Computed values

When the loss of one Cl atom from adsorbed MoO₂Cl₂ to the Mo(110) surface, leaving MoO₂Cl* and Cl*, at an oxygen precoverage of 10.7 atoms per nm² (1.12 nm² surface supercell) is calculated with r2SCAN+rVV10//rev-vdW-DF2 (remark: the same calculation in rev-vdW-DF2 missed its lab check on clean surfaces' barriers; the layer has a lower arrangement that the search missed; the saddle has no imaginary mode on a rigid slab; the layer rearranges into a higher form than its reference, and a lower one may exist; DFT didn't follow the whole path), the energy of the activated complex relative to the reactant in the gas phase is -3.17 eV and the ΔE_a,app (covered − clean), with gas-phase reference states is 1.87 eV.